Computed values

LaHfSbO6 in P312, No. 149 by TASK => effective mass of electrons 0.74 mₑ
CuBC4N4 in P-43m, No. 215 by DFT (r2SCAN) (remark: without LO-TO splitting) => top zone-centre optical mode 2344 1/cm
ordered Al0.5In0.5N in P-4m2, No. 115, +1% uniaxial deformation along [100] by DFT (PBEsol) => lowest zone-centre optic mode frequency (negative when imaginary) 201.8 1/cm
Ru2NiAl3 in Cmmm, No. 65 by DFT (PBEsol) => D(E) averaged from about 0.2 eV below to about 0.2 eV above EF 0.273 states/eV per atom
MgIn2GeO6 in R-3 by SevenNet-l3i5 (machine-learned potential) => isotropic shear modulus μ (Hill approximation) 74.42 GPa, Young's modulus E in the Hill approximation 186.7 GPa, elastic stiffness c11 273.2 GPa, elastic stiffness c12 108.0 GPa, elastic stiffness c13 50.42 GPa, elastic stiffness c33 202.9 GPa
MnHgCl2 in C2/m, No. 12, (010) biaxial strain, ε = +2.4% by hybrid DFT (HSE06) (remark: doubtful: it relaxed to a cell whose proportions differ from the given one's by over 8%) => V/N 32.8 Å³/atom
B5N4As in I-4, No. 82 by PET-MAD-S 1.6+D3(BJ) (machine-learned potential) => V/N 7.2 Å³/atom
W2IrPt in Cmmm, No. 65 by DFT (PBEsol) => V/N 14.9 Å³/atom